Calculated properties

Crystal; Symmetry; Theory; Result
CaMg2Ti2O7; Imm2; r2SCAN; "absolute value of the nuclear quadrupole coupling constant of magnesium 8.74 MHz; highest ν_NQR(Mg) 2.37 MHz; principal EFG component V_zz at the Ti site -3.22 ×10²¹ V/m²; titanium electric field gradient (EFG) asymmetry parameter 0.96; absolute value of the nuclear quadrupole coupling constant of titanium 19.2 MHz; highest ν_NQR(Ti) 3.71 MHz"
Cr3Rb2As3; Amm2; r2SCAN; net spin moment 0.34 μB per atom
GaInCu2Pd2Ti2; P-4m2; r2SCAN; "Ga 4p electron count per atom (filled states) 2.8; band center ε_4p − E_F of occupied Ga states -3.33 eV"
MnHg2RbCl8; P-1; r2SCAN+U+rVV10; "electron DOS effective mass 5.5 m_0; conduction band effective density of states N_c at 300 K 3.3e+20 cm⁻³; E(next same-spin CB) − E(lowest CB) 1.68 eV; hole effective mass 6.5 m_0; valence band DOS mass 6.6 m_0; VB effective density of states at 300 K 4.2e+20 cm⁻³"
C16H20FeN14S2; P-1; r2SCAN with spin–orbit coupling; "spin splitting ΔE_VB 0.00 meV; k-linear spin-splitting coefficient of the valence band 0.00 eV Å; spin splitting of the conduction band 0.00 meV; spin-splitting parameter α of the conduction band 0.00 eV Å"
GaFe5Ti2B2; P4/mbm; r2SCAN; "principal EFG component V_zz at the Ti site 2.17 ×10²¹ V/m²; titanium electric field gradient (EFG) asymmetry parameter 0.29; absolute value of the nuclear quadrupole coupling constant of titanium 13.0 MHz; highest ν_NQR(Ti) 2.75 MHz; principal EFG component V_zz at the Ga site 0.81 ×10²¹ V/m²; gallium electric field gradient (EFG) asymmetry parameter 0.00"
Ga2IrRuFe2Ti2; P-4m2; r2SCAN; volume per atom 13.3 Å³/atom
Ru3CaSr4O12; Im-3m; r2SCAN; volume per atom 13.0 Å³/atom
Zn15Pt2Sr2; R-3m; r2SCAN; (ρλ)_max (worst transport axis) 25.0 ×10⁻¹⁶ Ω m²
Y2CeS5; Cmcm; HSE06; "theoretical smallest direct band-gap energy E_g,dir 1.93 eV; theoretical band gap with SOC 1.80 eV; theoretical minimum vertical band gap in the presence of SOC 1.82 eV"
In2MgN2; R-3m; r2SCAN with spin–orbit coupling; "spin splitting ΔE_VB 0.00 meV; k-linear spin-splitting coefficient of the valence band 0.00 eV Å; spin splitting of the conduction band 0.00 meV; spin-splitting parameter α of the conduction band 0.00 eV Å"
MnPt9Cu2; P4/mmm; r2SCAN; "Mn 3d electron count per atom (filled states) 5.5; band center ε_3d − E_F of occupied Mn states -2.97 eV; Pt 5d electron count per atom (filled states) 9.0; band center ε_5d − E_F of occupied Pt states -3.47 eV; Cu 3d electron count per atom (filled states) 9.7; band center ε_3d − E_F of occupied Cu states -2.34 eV"